* amorphous InGaZnO4, Zn atom (bonded to 4 O; 3.95 Å from the defect) at interstitial H (charge -1; as a hydroxyl; nearest metals Zn at 2.2 Å, Zn at 2.4 Å, In at 2.8 Å, Ga at 2.9 Å and Zn at 3.1 Å): r2SCAN (remark: such values missed their lab check; a learned potential made the glass; metals trap two of the electrons, and in HSE06 such forms are almost never as stable as charge +1; includes a lasting rearrangement of the glass) ⁶⁷Zn quadrupole coupling constant (C_Q) 30.9 MHz, electric-field-gradient (EFG) asymmetry η 0.52
* a-In-Zn-O (cation ratio In:Zn = 1:2), Zn atom (bonded to 4 O; 3.32 Å from the defect) at an O vacancy holding one H (charge -1; as H on metal; the missing O was bonded to 1 In and 2 Zn; nearest metals Zn at 1.8 Å, Zn at 2.0 Å, In at 2.2 Å, In at 3.2 Å and Zn at 3.3 Å): HSE06 on r2SCAN geometries (remark: such values missed their lab check; a learned potential made the glass; it may ionize in a larger cell; metals trap two of the electrons, and in HSE06 such forms are almost never as stable as charge +1) ⁶⁷Zn quadrupole coupling constant (C_Q) 26.2 MHz
* amorphous InGaZnO_x (In/Ga/Zn molar ratio 5/1/6), Zn atom (bonded to 4 O; 3.60 Å from the defect) at an O vacancy holding one H (charge -1; as H on metal; the missing O was bonded to 1 In, 1 Ga and 1 Zn; nearest metals Ga at 1.8 Å, Zn at 2.1 Å, In at 2.7 Å, In at 3.0 Å and Zn at 3.0 Å): LAK on r2SCAN geometries (remark: such values missed their lab check; a learned potential made the glass; it may ionize in a larger cell; metals trap two of the electrons, and in HSE06 such forms are almost never as stable as charge +1; includes a lasting rearrangement of the glass) ⁶⁷Zn quadrupole coupling constant (C_Q) 25.8 MHz
* amorphous In-Ga-Zn oxide (In:Ga:Zn = 1:1:2), Zn atom (bonded to 5 O; 3.69 Å from the defect) at an O vacancy holding one H (charge +1; as H on metal; the missing O was bonded to 1 In and 2 Zn; nearest metals Zn at 1.8 Å, In at 2.0 Å, Zn at 2.8 Å, Zn at 2.9 Å and Zn at 3.0 Å): r2SCAN (remark: such values missed their lab check; a learned potential made the glass; the sign means little, as η is near 1) ⁶⁷Zn quadrupole coupling constant (C_Q) -31.3 MHz, electric-field-gradient (EFG) asymmetry η 1
* amorphous InGaZnO_x (In/Ga/Zn molar ratio 1/1/4), Zn atom (bonded to 4 O and 1 H; to 4 O without the defect; 1.98 Å from the defect) at interstitial H (charge -1; as H on metal; nearest metals Zn at 1.6 Å, Zn at 2.0 Å, Zn at 2.5 Å, Zn at 2.7 Å and Zn at 3.1 Å): LAK on r2SCAN geometries (remark: such values missed their lab check; a learned potential made the glass; usually not the lowest form at this charge) ⁶⁷Zn quadrupole coupling constant (C_Q) -14.2 MHz
* amorphous In-Ga-Zn oxide (In:Ga:Zn = 1:2:1), Zn atom (with a share of the trapped electrons; neighbours O at 1.95, 1.99 and 2.07 Å; nearest metal In at 2.67 Å; 1.75 Å from the defect) at an O vacancy holding one H (charge -1; as H on metal; the missing O was bonded to 3 Ga; nearest metals In at 1.6 Å, Zn at 1.7 Å, In at 2.6 Å, Ga at 2.7 Å and Zn at 3.9 Å): LAK on r2SCAN geometries (remark: such values missed their lab check; a learned potential made the glass; metals trap two of the electrons, and in HSE06 such forms are almost never as stable as charge +1) ⁶⁷Zn quadrupole coupling constant (C_Q) 17.4 MHz, electric-field-gradient (EFG) asymmetry η 0.24
* amorphous InGaZnO_x (In/Ga/Zn molar ratio 5/1/3), Zn atom (neighbours O at 1.92, 1.95 and 1.98 Å; H at 1.74 Å; nearest metal In at 3.21 Å; 1.74 Å from the defect) at an O vacancy holding two H (charge 0; as two H on metals; the missing O was bonded to 3 In and 1 Zn; nearest metals In at 2.0 Å, In at 2.5 Å, Zn at 2.5 Å, In at 2.7 Å and In at 2.8 Å): HSE06 on r2SCAN geometries (remark: such values missed their lab check; a learned potential made the glass; includes a lasting rearrangement of the glass; the sign means little, as η is near 1) ⁶⁷Zn quadrupole coupling constant (C_Q) -15.4 MHz, electric-field-gradient (EFG) asymmetry η 0.85
* amorphous InGaZnO_x (In/Ga/Zn molar ratio 3/1/2), Zn atom (bonded to 5 O; to 4 O without the defect; 2.54 Å from the defect) at interstitial H (charge +1; as a hydroxyl; nearest metals In at 2.5 Å, Zn at 2.5 Å, Zn at 2.5 Å, Ga at 2.7 Å and Ga at 3.0 Å): LAK on r2SCAN geometries (remark: such values missed their lab check; a learned potential made the glass) ⁶⁷Zn quadrupole coupling constant (C_Q) -10.8 MHz
* amorphous Ga-Zn oxide (Ga:Zn = 1:2), Zn atom (bonded to 4 O; 3.41 Å from the defect) at an O vacancy (charge +2; the missing O was bonded to 4 Zn; nearest metals Zn at 2.1 Å, Zn at 2.4 Å, Zn at 2.5 Å, Zn at 2.9 Å and Ga at 3.0 Å): r2SCAN (remark: such values missed their lab check; a learned potential made the glass; includes a lasting rearrangement of the glass) ⁶⁷Zn quadrupole coupling constant (C_Q) 18.2 MHz, electric-field-gradient (EFG) asymmetry η 0.76
* a-In-Zn-O (cation ratio In:Zn = 2:1), Zn atom (bonded to 4 O at 1.96 to 2.10 Å), pristine, quenched model 2: r2SCAN (remark: such values missed their lab check; a learned potential made the glass) ⁶⁷Zn quadrupole coupling constant (C_Q) 28.7 MHz, electric-field-gradient (EFG) asymmetry η 0.20
* a-Ga-Zn-O (cation ratio Ga:Zn = 1:5), Zn atom (bonded to 3 O; to 4 O without the defect; 3.56 Å from the defect) at an O vacancy holding one H (charge +1; as H on metal; the missing O was bonded to 4 Zn; nearest metals Zn at 1.7 Å, Zn at 2.1 Å, Zn at 2.8 Å, Zn at 3.2 Å and Zn at 3.6 Å): LAK on r2SCAN geometries (remark: such values missed their lab check; a learned potential made the glass; includes a lasting rearrangement of the glass) ⁶⁷Zn quadrupole coupling constant (C_Q) 48.5 MHz
* a-In-Zn-O (cation ratio In:Zn = 1:3), Zn atom (bonded to 5 O at 2.06 to 2.14 Å), pristine, quenched model 4: HSE06 on r2SCAN geometries (remark: such values missed their lab check; a learned potential made the glass) ⁶⁷Zn quadrupole coupling constant (C_Q) 14.6 MHz
* amorphous InGaZnO_x (In/Ga/Zn molar ratio 2/2/1), Zn atom (bonded to 4 O; 2.75 Å from the defect) at interstitial H (charge -1; as H on metal; nearest metals Ga at 1.7 Å, Zn at 1.8 Å, Zn at 2.7 Å, Ga at 3.0 Å and Ga at 3.1 Å): LAK on r2SCAN geometries (remark: such values missed their lab check; a learned potential made the glass; usually not the lowest form at this charge; the sign means little, as η is near 1) ⁶⁷Zn quadrupole coupling constant (C_Q) -16.3 MHz
* a-In-Zn-O (cation ratio In:Zn = 1:5), Zn atom (bonded to 4 O; 3.71 Å from the defect) at an O vacancy (charge 0; the missing O was bonded to 4 Zn; nearest metals Zn at 1.4 Å, Zn at 1.7 Å, Zn at 2.1 Å, Zn at 2.5 Å and Zn at 3.6 Å): LAK on r2SCAN geometries (remark: such values missed their lab check; a learned potential made the glass) ⁶⁷Zn quadrupole coupling constant (C_Q) 18.4 MHz
* a-Ga-Zn-O (cation ratio Ga:Zn = 1:1), Zn atom (bonded to 4 O; 2.65 Å from the defect) at an O vacancy holding one H (charge +1; as H on metal; the missing O was bonded to 1 Ga and 3 Zn; nearest metals Zn at 1.7 Å, Zn at 1.8 Å, Zn at 2.6 Å, Ga at 3.2 Å and Ga at 3.2 Å): HSE06 on r2SCAN geometries (remark: such values missed their lab check; a learned potential made the glass; includes a lasting rearrangement of the glass) ⁶⁷Zn quadrupole coupling constant (C_Q) 29.0 MHz
* amorphous Ga-Zn oxide (Ga:Zn = 5:1), Zn atom (bonded to 5 O; 3.99 Å from the defect) at an O vacancy (charge +2; the missing O was bonded to 4 Ga; nearest metals Ga at 1.9 Å, Ga at 2.1 Å, Ga at 2.2 Å, Ga at 2.4 Å and Ga at 3.6 Å): LAK on r2SCAN geometries (remark: such values missed their lab check; a learned potential made the glass) ⁶⁷Zn quadrupole coupling constant (C_Q) 33.9 MHz